DFT results

At the derived from displacements and Berry phases for the dielectric response (r²SCAN) level, IrSr3O6 (P2_1/c, monoclinic) shows a frequency of the softest polar mode of 87 cm⁻¹.
At the derived from displacements and Berry phases for the dielectric response (r²SCAN+U) level, FeSrSbO5 (C2/c, monoclinic) shows a frequency of the softest polar mode of 70 cm⁻¹.
According to derived from displacements and Berry phases for the dielectric response (r²SCAN), YGd3O6 (R-3, rhombohedral) has a frequency of the softest polar mode of 217 cm⁻¹.
According to derived from displacements and Berry phases for the dielectric response (r²SCAN+U+rVV10), WNiMg2O6 (R3, rhombohedral) has a frequency of the softest polar mode of 219 cm⁻¹.
According to derived from displacements and Berry phases for the dielectric response (r²SCAN+U), FePO4-II has a frequency of the softest polar mode of 167 cm⁻¹.
At the derived from displacements and Berry phases for the dielectric response (r²SCAN+U) level, MnMgGe2O6 (R3, rhombohedral) shows a frequency of the softest polar mode of 175 cm⁻¹.
According to derived from displacements and Berry phases for the dielectric response (r²SCAN+U), CuGd3O6 (P-1, triclinic) has a frequency of the softest polar mode of 95 cm⁻¹.
At the derived from displacements and Berry phases for the dielectric response (r²SCAN) level, IrSc6O12 (R-3, rhombohedral) shows a frequency of the softest polar mode of 144 cm⁻¹.
At the derived from displacements and Berry phases for the dielectric response (r²SCAN+U+rVV10) level, wolframite-type MnMoO4 (P2/c) shows a frequency of the softest polar mode of 147 cm⁻¹.
At the derived from displacements and Berry phases for the dielectric response (r²SCAN+U) level, CuCaGe2O6 (C2/c, monoclinic) shows a frequency of the softest polar mode of 120 cm⁻¹.
According to derived from displacements and Berry phases for the dielectric response (r²SCAN+U), spiroffite-type Co2Te3O8 has a frequency of the softest polar mode of 117 cm⁻¹.
At the derived from displacements and Berry phases for the dielectric response (r²SCAN) level, Fe2Sr3O5 (Immm, orthorhombic) shows a frequency of the softest polar mode of 105 cm⁻¹.
At the derived from displacements and Berry phases for the dielectric response (r²SCAN+U) level, MnLi5F8 (Cmmm, orthorhombic) shows a frequency of the softest polar mode of 161 cm⁻¹.